DFT results

We ran vdW-DF-cx on In1 Mn1 Y1 (C2/m, monoclinic) (remark: doubtful: it includes the strain energy of another functional's geometry) and found that its ΔH_f is -0.1 eV per atom.
We ran r²SCAN+SOC on InLaAu2Zn2 (C2/m) and found that its ΔH_f is -0.5 eV per atom.